Compound	Symmetry	Case	Theory	Remark	ΔE_f [eV]
TiRh2Ni	P4/mmm	point defect Ni_Rh[0], 32-atom cell, μ_i = μ_i(pure element)	r²SCAN+rVV10	-	0.4
AgGaGeSe4	I-4	point defect V_Ag[0], 56-atom cell, μ_i = μ_i(pure element)	PBEsol+D3(BJ)	doubtful: it includes the strain energy of another functional's geometry	1.3